Calculated properties

amorphous In-Ga-Zn-O (In:Ga:Zn = 3:1:2), O atom (bonded to 2 In and 1 Ga; 3.57 Å from the defect) at interstitial H (charge -1; as H on metal; nearest metals In at 1.7 Å, In at 3.1 Å, In at 3.3 Å, Ga at 3.6 Å and Zn at 3.7 Å); r²SCAN (remark: such values missed their lab check; a learned potential made the glass; usually not the lowest form at this charge); C_Q (e²qQ/h) of ¹⁷O: 6.11 MHz; EFG asymmetry parameter η: 0.19
gas-phase reaction SiH2F2 → SiF2 + H2; ωB97M-V//PBE0-D3(BJ) (remark: this method missed its lab check on main-group barriers); enthalpy barrier at 298 K for one step: 355.5 kJ mol⁻¹
the second transition state in the aqueous cleavage of the Si-O bond of Si(OH)3-OAl(OH)2(H2O) (a cluster model of a silicate of Al) by water (helped by H3PO4), 3 further explicit waters, etchant at 1 mol/L, associative path; at this point: H transfer; B3LYP-D4/C-PCM; length of the Si–O bond to the leaving group: 1.733 Å; modulus of the imaginary frequency ω<sub>i</sub>: 700 cm⁻¹
gas-phase reaction GeMe3(O2CH) → GeHMe3 + CO2; PBE0-D3(BJ) (remark: not checked against measurements); one-step enthalpic barrier at 298 K: 186.1 kJ mol⁻¹; ΔS‡ (298 K, 1 bar), one step: -4 J/(mol K)
amorphous WO<sub>3</sub>, OH coverage 4.1 nm⁻² (native WOx model), reaction O-H* + MoCl5 → O-MoCl4* + HCl at a full inhibitor layer of (dimethylamino)trimethylsilane (bound by SiMe3(NMe2) + H* → SiC3H9* + C2H7N; 2.7 per nm²), less one molecule per cell,, 10 Pa gas pressure, 1.46 nm² cell; transition-state theory on HSE06-D3(BJ)//r2SCAN+rVV10 (remark: not checked against measurements; a product has no bond to the surface, and might desorb; a surface atom is drawn up, over an unknown barrier; its electronic state is in doubt; may be too low, as electrons probably enter the slab's coarsely sampled conduction band; one patch of a glass that a learned potential made; with estimated vibrations); E<sub>a</sub>,des of the gaseous product at 400 °C (Arrhenius): 0.23 eV; log10 of the desorption rate constant of the gaseous product in s⁻¹ at 400 °C: 13.0
reaction Cu(Cp)* + H* → Cu* + CpH* on Al-terminated θ-CuAl2(001); harmonic transition-state theory on optB88-vdW//rev-vdW-DF2 (remark: the same calculation in rev-vdW-DF2 missed its lab check on barriers; the surface itself rearranges; the saddle is only one stage's, and another may be higher; DFT didn't follow the whole path); log10(k<sub>rev</sub>/s⁻¹) at 300 °C, per site at unit coverages: 4.1
diamond cubic Si in Fd-3m, Ag on Si's site next to interstitial H, net spin 1 μB at charge +1 and 2 μB at charge 0; DD-r2SCAN + one-dimensional multiphonon theory with HSE06 coupling (remark: the spin is unsure; from an extrapolated curve; such values missed their lab check badly, and real capture can be far faster); σ<sub>p</sub> (direct multiphonon, 300 K, q = 0): 1.4e-14 cm²
tetragonal (P42/nmc) ZrO2 with Sc on 3.12% of the cation sites and Nb on 3.12% of the cation sites, stress-free, one quasi-random Zr30ScNbO64 cell; r2SCAN+rVV10; average effective coordination number of Sc: 6.5; mean bond length around Sc: 2.170 Å; average effective coordination number of Zr: 6.7; mean bond length around Zr: 2.154 Å; average effective coordination number of Nb: 4.3; mean bond length around Nb: 1.927 Å
uncovered Mo(110) compared with a SiOCH surrogate, methylated amorphous SiO<sub>2</sub> carrying 2.8 Si-bound CH<sub>3</sub> and 1.4 OH per nm², initial uptake of MoCl5 after the inhibitor ethanol (100 Pa; a full layer wherever it stays), precursor gas at 10 Pa; transition-state theory on optB88-vdW//r2SCAN+rVV10 (no better than guessing on published processes) (remark: r2SCAN+rVV10 missed its lab check on sticking probabilities; first steps on ideal surfaces, not a film's selectivity; one patch of a glass that a learned potential made; the slab may have a lower form; this approach missed its lab check on selectivity; uptake on Mo(110) is rough; uptake on SiOCH is rough); log10 uptake rate on Mo(110) minus log10 uptake rate on SiOCH at 250 °C: 2.3; log10 uptake rate on Mo(110) minus log10 uptake rate on SiOCH at 400 °C: 2.9; log10 uptake rate on Mo(110) minus log10 uptake rate on SiOCH at 550 °C: 3.2
ferroelectric Pca2_1 Hf<sub>0.5</sub>Zr<sub>0.5</sub>O<sub>2</sub>(001) film sandwiched between Mo(110) electrodes under short-circuit conditions, 8 cation planes thick, ordered alloy, bcc Mo strained to fit the film, abrupt single-domain model, polarization counted from cubic fluorite, with Ta in place of all the outermost cations and 1/2 O added for each outermost cation at its top interface, polarized toward the top interface, at the interface that the polarization points away from; r2SCAN+rVV10 (remark: not checked against measurements); Zr(film)–Mo(electrode) contacts per unit interface area: 13.9 per nm²; minimum distance between Zr in the film and Mo in the electrode: 2.94 Å; average Zr(film)–Mo(electrode) contact distance: 3.40 Å
tBuCOOH adsorbed on amorphous Si3N4 with 4.3 NH2 and 4.3 NH per nm², non-dissociative adsorption, θ = 0.86 nm⁻²; rev-vdW-DF2//r2SCAN+rVV10 (remark: not checked against measurements; one small patch, and a learned potential made the glass; the surface is metastable, as it has a lower form); adsorption energy, defined as E(adsorbate/surface) − E(surface) − E(free adsorbate): -0.99 eV
3L WS<sub>2</sub> (AbA CaC AbA), stacking sequence read from the bottom up, capital letters denote anions; HSE06-D3(BJ) on r2SCAN+rVV10 geometries (remark: not checked against measurements); electrostatic potential offset between vacuum plateaus (top minus bottom): 0.0 mV; out-of-plane polarization P_2D (positive upward): 0.000 pC/m
indium gallium zinc oxide (InGaZnO<sub>4</sub>) in P2/m, O-site vacancy complexed with Hf incorporated on the In sublattice, in the cation-ordered cell, at the In site with 6 O nearest neighbours (average bond 2.19 Å) and the O site with 3 In and 1 Zn nearest neighbours (average bond 2.12 Å), spin moment 1 μB for charge +2 and 0 μB for charge +1, with the charge-+2 state metastable; HISS (remark: one charge is never the lowest (negative U); the pair isn't bound at some charges; such values missed their lab check); E<sub>rel</sub> (q = +2, from the q = +1 geometry): 1.43 eV; E<sub>rel</sub> (q = +1, from the q = +2 geometry): 1.14 eV
CrB-type strontium monogermanide, geometry optimized at the r²SCAN level, axis convention c < a < b; HSE06 + Boltzmann transport with a constant mean free path (remark: not checked against measurements); orbital contribution to the transverse MR ratio (3-axis avg., B·λ = 100 T·nm): 1.2 %; orbital contribution to the transverse MR ratio (3-axis avg., B·λ = 1000 T·nm): 56 %; orbital LMR at B × MFP = 100 T nm (mean of three axes): 0.35 %; orbital LMR at B × MFP = 1000 T nm (mean of three axes): 6.5 %
the reaction SiF* → F* + Si* on Co/Si-terminated CoSi(100); RPBE//rev-vdW-DF2; activation energy (E<sub>a</sub>) relative to the adsorbed reactant state: 0.76 eV
CH<sub>3</sub>C(O)NCH<sub>2</sub> on the (10-15) surface of ruthenium; r2SCAN+rVV10//rev-vdW-DF2 (remark: the same calculation in rev-vdW-DF2 missed its lab check); energy of adsorption (negative = exothermic): -3.58 eV; reaction energy of formation from gaseous CH<sub>4</sub>, NH<sub>3</sub>, H<sub>2</sub>O and H<sub>2</sub>: 2.00 eV